Simulation summary

BaSrO4 in Cmmm
functional: optB86b-vdW
remark: doubtful: it includes the strain energy of another functional's geometry
BaO2–SrO2 mixing energy (I4/mmm endmembers as reference): 27.57 meV atom⁻¹

orthorhombic BaSr3O8 in Immm
functional: hybrid DFT (HSE06)
remark: doubtful: it includes the strain energy of another functional's geometry
BaO2–SrO2 mixing energy (I4/mmm endmembers as reference): 14.36 meV atom⁻¹